formula, symmetry, system, method, remark, result
Rb2BaSn2Te4, C2/m, -, MACE-MPA-0 (machine-learned potential), -, shear modulus (Hill average) 6.43 GPa; Young's modulus (Hill average) 16.74 GPa; Poisson's ratio (Hill average) 0.301; longitudinal speed of sound in a polycrystal 2.202 km/s; transverse speed of sound in a polycrystal 1.175 km/s; elastic Debye temperature 112.6 K
hexagonal AlO2Pd, "P63/mmc, no. 194", -, SevenNet-l3i5 (machine-learned potential), -, shear modulus (Hill average) 66.20 GPa; Young's modulus (Hill average) 172.0 GPa; elastic constant C11 243.8 GPa; elastic constant C12 71.27 GPa; elastic constant C13 66.25 GPa; elastic constant C33 423.4 GPa
Ba6Se3TeS2, C2/m, -, DFT-PBEsol, -, shear modulus (Hill average) 22.56 GPa; Young's modulus (Hill average) 56.98 GPa; highest zone-centre vibration of the computed cell 180.7 cm⁻¹; energy of mixing from Ba2SeTe and Ba2SeS in the P4/mmm structure 1.630 meV/atom; Poisson's ratio (Hill average) 0.263; longitudinal speed of sound in a polycrystal 3.767 km/s
trigonal Ag3In2Ni, "P-3m1, no. 164", -, PET-OMat-S (machine-learned potential), -, shear modulus (Hill average) 15.42 GPa; Young's modulus (Hill average) 43.76 GPa; elastic constant C11 136.5 GPa; elastic constant C12 84.41 GPa; elastic constant C13 57.94 GPa; elastic constant C33 135.3 GPa
orthorhombic CdHfMg5O8, "Immm, no. 71", -, MACE-MPA-0 (machine-learned potential), -, shear modulus (Hill average) 69.73 GPa; Young's modulus (Hill average) 175.6 GPa; highest zone-centre vibration of the computed cell 645.1 cm⁻¹; energy of mixing from Mg6HfO8 and Cd6HfO8 in the Fm-3m structure 23.67 meV/atom; Poisson's ratio (Hill average) 0.259; longitudinal speed of sound in a polycrystal 6.403 km/s
monoclinic GaO4Sb, "C2/m, no. 12", -, SevenNet-l3i5 (machine-learned potential), -, shear modulus (Hill average) 52.09 GPa; Young's modulus (Hill average) 139.9 GPa; Poisson's ratio (Hill average) 0.343; longitudinal speed of sound in a polycrystal 6.300 km/s; transverse speed of sound in a polycrystal 3.082 km/s; elastic Debye temperature 439.6 K
tetragonal Al2MgSe4, "P-42m, no. 111", -, DFT-r2SCAN, -, shear modulus (Hill average) 22.45 GPa; Young's modulus (Hill average) 57.65 GPa; elastic constant C11 66.94 GPa; elastic constant C12 47.50 GPa; elastic constant C13 29.39 GPa
cristobalite-type BO4P, "I-4, no. 82", pressure: 8 GPa, PET-OMAD-S (machine-learned potential), -, shear modulus (Hill average) 67.69 GPa; Young's modulus (Hill average) 161.6 GPa; elastic constant C11 176.1 GPa; elastic constant C12 -10.89 GPa; elastic constant C13 78.91 GPa; elastic constant C33 194.9 GPa
tetragonal CVZr, "I-42d, no. 122", -, PET-MAD-S 1.6 (machine-learned potential), doubtful: the cell is unstable against strain in DFT, shear modulus (Hill average) 88.71 GPa; Young's modulus (Hill average) 227.9 GPa; elastic constant C11 357.7 GPa; elastic constant C12 65.28 GPa; elastic constant C13 106.6 GPa; elastic constant C33 316.3 GPa
rhombohedral Cl6Li2Ti, "R-3, no. 148", -, SevenNet-l3i5+D3(BJ) (machine-learned potential), -, shear modulus (Hill average) 12.68 GPa; Young's modulus (Hill average) 31.71 GPa; elastic constant C11 54.23 GPa; elastic constant C12 15.59 GPa; elastic constant C13 7.37 GPa; elastic constant C33 30.78 GPa
orthorhombic CaIr2Rh2Y, "Imm2, no. 44", -, PET-OMAD-S (machine-learned potential), -, shear modulus (Hill average) 70.46 GPa; Young's modulus (Hill average) 185.2 GPa; highest zone-centre vibration of the computed cell 250.7 cm⁻¹; energy of mixing from CaYIr4 and CaYRh4 in the F-43m structure -2.322 meV/atom; Poisson's ratio (Hill average) 0.314; longitudinal speed of sound in a polycrystal 4.755 km/s
monoclinic AgI4InRb2, "P2/m, no. 10", -, DFT-PBEsol, -, shear modulus (Hill average) 5.59 GPa; Young's modulus (Hill average) 14.81 GPa; Poisson's ratio (Hill average) 0.324; longitudinal speed of sound in a polycrystal 2.152 km/s; transverse speed of sound in a polycrystal 1.098 km/s